Simulation summary

HSE06 on r2SCAN geometries run on low-density amorphous InGaZnO4 (5.24 g/cm³), O atom (bonded to 1 In and 2 Zn at 1.88 to 2.03 Å), defect-free quenched configuration #7 (remark: such values missed their lab check; a learned potential made the glass) finished: ¹⁷O quadrupole coupling C_Q (eQV_zz/h) = 5.47 MHz